DFT results

Compound; Symmetry; Case; Method; Remark; Fermi contact hyperfine parameter a of ¹¹⁵In [MHz]; Anisotropic ¹¹⁵In hyperfine interaction constant b (A∥ = a + 2b) [MHz]
bixbyite In₂O₃; Ia3̄, cubic; vacancy–Sn defect pair (V_In–Sn_In), charge -1, spin 1/2, on the In site with 6 O at a mean 2.18 Å and the In site with 6 O at a mean 2.19 Å, about C1 symmetry, nucleus: In with 6 O at 2.11 to 2.24 Å, 2.23 Å from the atom with the most spin; PBEsol on HSE06 geometries; "this charge is never the stable one; the isotropic part lacks core polarization"; -126; 0.80
monoclinic indium gallium zinc oxide (InGaZnO₄); P2/m, monoclinic; Os incorporated on the Ga sublattice (Os_Ga), Ga and Zn ordered in rows, charge +3, spin 1, about Cs symmetry, nucleus: In with 6 O at 2.14 to 2.39 Å, 3.72 Å from the atom with the most spin; r2SCAN on HSE06 geometries; the isotropic part lacks core polarization; -0.88; 1.91